First-principles data

* interstitial-type H defect near the interface of an orthorhombic Hf0.5Zr0.5O2(100) layer on non-crystalline SiO2, depth of 2.7 Å in amorphous SiO2 from interface 2, 1 O neighbor(s) in charge state +1, 1 Si and 1 Zr neighbor(s) in charge state -1: HSE06 (remark: one site in one model; one charge is only metastable; its depth differs with its charge; this method missed its lab check) transition level above valence band of orthorhombic Hf0.5Zr0.5O2 (+1/0) 6.69 eV, transition level below conduction band of orthorhombic Hf0.5Zr0.5O2 (+1/0) -1.12 eV, transition level above valence band of amorphous SiO2 (+1/0) 7.21 eV, transition level below conduction band of amorphous SiO2 (+1/0) 0.26 eV